Simulation summary

DFT-r2SCAN predicts that Co4InTi5 (No. 123) has a log moment slope with log volume of 1.75 and a hydrostatic bulk modulus of 137 GPa.
DFT-r2SCAN gives Nb4NiS8 (No. 194) a log moment slope with log volume of 1.18 and a hydrostatic bulk modulus of 74.6 GPa.
In the lab, Mn3O4 (Pbcm) shows a bulk modulus of 166.6 GPa (marokite type, powder, isothermal, high-pressure phase, extrapolated to zero pressure, K' assumed 4, diamond anvil cell XRD). r2SCAN+U predicts that post-spinel Mn3O4 has a log moment slope with log volume of 0.17 and a hydrostatic bulk modulus of 158 GPa.
DFT-r2SCAN gives Al3NiZr2 (No. 166) a log moment slope with log volume of 1.22 and a hydrostatic bulk modulus of 131 GPa.
DFT-r2SCAN predicts that Ag2GaGeS4 (I-4) has a log moment slope with log volume of 0.55 and a hydrostatic bulk modulus of 61.2 GPa.
DFT-r2SCAN predicts that MnCu2Au2 (C2/m) has a log moment slope with log volume of 0.29 and a hydrostatic bulk modulus of 142 GPa.
DFT-r2SCAN predicts that AlScV (No. 74) has a log moment slope with log volume of 1.28 and a hydrostatic bulk modulus of 90.8 GPa.
DFT-r2SCAN gives Mn2Rh3Sb (P-3m1) a log moment slope with log volume of 0.12 and a hydrostatic bulk modulus of 186 GPa.